Simulation summary

- α-cristobalite SiO2(101) with 4.9 single silanols per nm², band of the O-H stretch of weakly hydrogen-bonded OH bonded to Si (the higher in wavenumber of 2 such; one mode per cell) at the reacting site after the step O-H* + RuCpEt(CO)2 → O-Ru(C5H5)(CO)2* + C2H6, 1.6 nm² cell: r2SCAN+rVV10 (remark: such values missed their lab check in r2SCAN+rVV10; the product may have lower forms; rough for a hydrogen-bonded group) ν$_{anh}$ (Morse estimate) 3636 cm-1